{"formula": "KSeO2Br", "sg": "P2_1/m, monoclinic", "xc": "HSE06 hybrid DFT", "calculated band gap [eV]": 2.72}
{"formula": "LaLiSTe", "sg": "R-3m, rhombohedral", "case": "(10-10) biaxial strain, ε = +0.75%", "xc": "HSE06 hybrid DFT", "calculated band gap [eV]": 2.87}
{"formula": "intermetallic MnTlSn", "sg": "I4mm, tetragonal", "xc": "WC", "magnetization M [μB/atom]": 1.19}
{"formula": "MgBeSn2P2As2", "sg": "P1, triclinic", "xc": "TPSS", "volume [Å^3/atom]": 23.9}
{"formula": "CaLa2SnN (calcium lanthanum tin nitride)", "sg": "P4/mmm, tetragonal", "xc": "rev-vdW-DF2", "calculated band gap [eV]": 0.00}
{"formula": "Mg2TeSe", "sg": "P4/nmm", "case": "2 + 2 superlattice", "xc": "MS-PBEl", "enthalpy of formation [eV per atom]": -1.04}
{"formula": "Nb2MoS5Se", "sg": "Cm, monoclinic", "xc": "r2SCAN+D3(BJ)", "density of states within about 0.2 eV of the Fermi energy [states/eV per atom]": 0.292}
{"formula": "CaZrP2 (calcium zirconium phosphide)", "sg": "R-3m, rhombohedral", "xc": "DFT (PBEsol)", "Debye temperature (elastic) [K]": 455.2}
{"formula": "intermetallic MoAl4", "sg": "I4/m, tetragonal", "xc": "MACE-MPA-0 (machine-learned potential)", "remark": "doubtful: the cell is unstable against strain in DFT", "Hill-averaged shear modulus G_H [GPa]": 85.02, "Young's modulus (Voigt–Reuss–Hill average) [GPa]": 214.7, "elastic tensor component C11 [GPa]": 238.8, "elastic tensor component C12 [GPa]": 100.1, "elastic tensor component C13 [GPa]": 117.2, "elastic tensor component C33 [GPa]": 211.5}
{"formula": "MgSrF2", "sg": "R-3m", "xc": "PET-MAD-S 1.6 (machine-learned potential)", "Hill-averaged shear modulus G_H [GPa]": 12.02, "Young's modulus (Voigt–Reuss–Hill average) [GPa]": 33.11, "elastic tensor component C11 [GPa]": 53.28, "elastic tensor component C12 [GPa]": 50.90, "elastic tensor component C13 [GPa]": 20.47, "elastic tensor component C33 [GPa]": 120.3}
{"formula": "FrCs3Br4Cl4", "sg": "Amm2, orthorhombic", "xc": "DFT (PBEsol)", "conduction-band effective mass [mₑ]": 1.10}
{"formula": "intermetallic TaWRu3", "sg": "Cmcm, orthorhombic", "xc": "r2SCAN meta-GGA", "remark": "without LO-TO splitting", "ω_max(Γ) [1/cm]": 255}